Calculated properties

PBEsol on HSE06 geometries predicts that a pair made of Li substituting for Ga and O substituting for N in wurtzite GaN (charge +1, spin 1, about C1 symmetry, nucleus: Ga with 4 N at 1.92 to 1.95 Å, 1.95 Å from the atom with the most spin) has a ⁶⁹Ga quadrupolar coupling constant C$_Q$ of 8.78 MHz and an integrated spin magnetization in the atom's Voronoi volume of -0.002 electrons.